Calculated properties

With PBEsol, we obtain for Ba2TiSnO6 (Fm-3m, No. 225) a formation energy of -2.77 eV/atom.
Calculations on HgZn3S2Te2 (R3m) with vdW-DF3-opt2 yield a formation energy of -0.44 eV/atom.
With rev-vdW-DF2, we obtain for CdZn5STe2Se3 (Cm, No. 8) a formation energy of -0.63 eV/atom.
Calculations on AgGaC4N4 (P-43m, No. 215) with PET-OMat-S (machine-learned potential) yield a formation energy of 0.31 eV/atom.
With LDA, we obtain for In3Ga3AlP7 (R3m, No. 160) (remark: doubtful: it includes the strain energy of another functional's geometry) a formation energy of -0.32 eV/atom.
With PBEsol, we obtain for BaSr2Ca2Mg (I-4m2) a formation energy of 0.00 eV/atom.
Calculations on SnPbSeTe (P63mc) with LDA yield a formation energy of -0.16 eV/atom.
With PBEsol, we obtain for CsGaCdBr6 (P312) a formation energy of -1.17 eV/atom.
With r2SCAN+D3(BJ)-ATM, we obtain for HgZnSeS (Cc, No. 9) a formation energy of -0.59 eV/atom.
Calculations on K2CaCd2Te4 (C2/m, No. 12) with LDA yield a formation energy of -0.97 eV/atom.
Calculations on InCu2Ga3O6 (C2/m, No. 12) with MACE-MPA-0 (machine-learned potential) yield a formation energy of -1.42 eV/atom.
With PBEsol, we obtain for FrInSe2 (R-3m, No. 166) a formation energy of -0.78 eV/atom.